{"formula": "NbMo3Se8", "sg": "#25", "case": "point defect Cl_Se (site 3 of 4), 1 out of 16", "xc": "GFN1-xTB (tight binding)", "average DOS within approximately ±0.4 eV of the Fermi level [states/eV per atom]": 0.403}
{"formula": "HfZrSe2Te2", "sg": "#6", "case": "atomically thin sheet, 1 ML", "xc": "DFT (PBE)", "remark": "doubtful: the k-mesh, or the interpolation on it, may be too coarse", "average DOS within approximately ±0.2 eV of the Fermi level [states/eV per atom]": 0.201}
{"formula": "Janus SnSSe", "sg": "P3m1", "case": "sheet, 1 layer", "xc": "HSE06@PBE", "remark": "doubtful", "IP [eV]": 6.44}
{"formula": "CsSrBr3", "sg": "#8", "xc": "PBEsol+SOC", "theoretical energy gap [eV]": 4.09}
{"formula": "BaSrTi2O6", "sg": "#225", "xc": "PBEsol+U", "volume per atom [Å³/atom]": 12.4}
{"formula": "TaSnSe4", "sg": "#10", "case": "atomically thin sheet, 1 ML", "xc": "optB88-vdW", "average DOS within approximately ±0.2 eV of the Fermi level [states/eV per atom]": 0.431}
{"formula": "IrCoCu2Al4", "sg": "#35", "case": "point defect Fe_Co, 1 out of 4", "xc": "vdW-DF-C09", "average DOS within approximately ±0.4 eV of the Fermi level [states/eV per atom]": 0.131}
{"formula": "Sr2MgH6", "case": "(10-10)-oriented slab, approximately 9 Å thick, indexed in the ordered unit cell, with I on the outermost H sites", "xc": "DFT (PBE)", "IP [eV]": 5.12}